DFT results

ordered BaS0.5Te0.5 (space group #160)
functional: DFT-HSE06
theoretical band gap: 3.1 eV